DFT results

clean Co(0001) surface, surface Co atom (bonded to H and 9 Co, and to Si of the adsorbate; 0.1 Å above the adsorbate-free surface's top heavy atom; one of 3 alike) beside the adsorbed product of the step SiH3* → SiH2* + H* (earlier: SiH4 dissociates at its bond to H), adsorption density 1.19 nm⁻²; r2SCAN ΔSCF on r2SCAN+rVV10 geometries (remark: its lab check passed, but had no case like this; the product may have lower forms; about the mean of a spin-split line); cobalt 2p3/2 core-electron binding energy shift (ΔCEBE) from the same level in the substrate: 0.01 eV; ΔBE_initial(Co 2p3/2) vs. substrate peak: -0.07 eV; final-state component of the Co 2p3/2 CLS (referenced to the substrate line): 0.08 eV